Compound & Theory & Remark & Log10 of an upper bound on the rate constant in cm³ molecule⁻¹ s⁻¹ (100 °C, high-pressure limit) & Log10 of an upper bound on the rate constant in cm³ molecule⁻¹ s⁻¹ (200 °C, high-pressure limit) & Log10 of an upper bound on the rate constant in cm³ molecule⁻¹ s⁻¹ (300 °C, high-pressure limit) & Log10 of an upper bound on the rate constant in cm³ molecule⁻¹ s⁻¹ (400 °C, high-pressure limit) \\
\hline
the gas-phase ligand exchange InHCl2 + BH3 → InH2Cl + BH2Cl & collision-limit rate theory on r²SCAN-D4//ωB97X-D3(BJ) & not checked against measurements; no saddle was found, and the real rate may be far lower & -9.8 & -9.6 & -9.5 & -9.4 \\
vapor-phase ligand metathesis of RhCl(CO)2 with Ga(CH3)3 giving Rh(CH3)(CO)2 and Ga(CH3)2Cl & collision-limit rate theory on r²SCAN-D4//ωB97X-D3(BJ) & not checked against measurements; no saddle was found, and the real rate may be far lower; the pair may be trapped as a complex & -9.6 & -9.5 & -9.5 & -9.5 \\
vapor-phase ligand metathesis of ScH2Br with BH3 giving ScH3 and BH2Br & collision-limit rate theory on r²SCAN-D4//ωB97X-D3(BJ) & not checked against measurements; no saddle was found, and the real rate may be far lower; the pair may be trapped as a complex & -29.7 & -25.4 & -22.6 & -20.6 \\
protolytic elimination of HBr from ScBr2F + HF to form ScBrF2 in the gas phase & collision-limit rate theory on PW6B95-D3(BJ)//ωB97X-D3(BJ) & the same calculation in ωB97M-V missed its lab check on rates; no saddle was found, and the real rate may be far lower & -9.3 & -9.2 & -9.2 & -9.2 \\
vapor-phase ligand metathesis of TaHCl4 with AlH3 giving TaH2Cl3 and AlH2Cl & collision-limit rate theory on CCSD(T)//ωB97X-D3(BJ) & not checked against measurements; no saddle was found, and the real rate may be far lower; one step's saddle wasn't found in DFT; the pair may be trapped as a complex & -9.4 & -9.3 & -9.3 & -9.3 \\